Simulation summary

r²SCAN+rVV10 predicts that the Y2CSe(10-12) surface in P6_3/mmc has a surface energy of 1.40 J/m².